With r2SCAN+rVV10, we obtain for t-phase ZrO2 (P42/nmc) with 12.5% Sc (cation-site basis) and 3.12% compensating O vacancies (O-site basis) (coherent with the (111) plane of the polar phase at +2% biaxial strain, in its own most stable orientation, one SQS supercell (Zr28Sc4O62)) (remark: this method missed its lab check; the tetragonal cell is distorted, and is tetragonal only on average) an energy with respect to the monoclinic-phase film of -29.7 meV per formula unit.
Calculations on the band of the symmetric C-H stretch of CH2 bonded to C and N (the higher in wavenumber of 2 such; 2 modes per cell) at the reacting site after the step Hf(NEtMe)4 → Hf(NEtMe)3* + NEtMe* on Ge(100)-p(2×2) (clean, buckled dimers) (cell area 1.3 nm²) with r2SCAN+rVV10 (remark: the product may have lower forms) yield an intensity-weighted mean harmonic frequency of 2971 1/cm, a band position with Morse anharmonic correction of 2836 1/cm and a harmonic band position after H → D exchange of 2160 1/cm.
With r2SCAN ΔSCF, we obtain for an O atom (neighbours In at 2.07 Å (which has 5 O), In at 2.14 Å (5 O), In at 2.17 Å (6 O), In at 2.64 Å (6 O); 2.57 Å from the defect) at an O vacancy with one H 2.8 Å away (charge -1; as H on metal; the missing O was bonded to 3 In; the metals nearest to the vacant site are In at 1.5 Å, In at 1.9 Å, In at 2.3 Å, In at 2.8 Å and In at 3.4 Å) in amorphous In-Zn oxide (In:Zn = 5:1) (remark: not checked against measurements; a learned potential made the glass; metals trap two of the electrons, and in HSE06 such forms are almost never as stable as charge +1; without the cell's charged background, about 0.2 eV higher per unit of positive charge) a XPS chemical shift ΔEb of the O 1s level relative to its mean in the defect-free film of -0.30 eV.
With r²SCAN, we obtain for Y interstitial in a-Ru70Ta30 (initially placed in the largest voids and relaxed, averaged over sites) (remark: a learned potential made the glass) a Bader charge of Y at its equilibrium site of 1.54 e, a V_Bader(Y) at the energy minimum of 13.5 Å³, a local moment on the Y atom at its resting site of 0 μ_B and a shortest interatomic distance from Y after relaxation of 2.68 Å.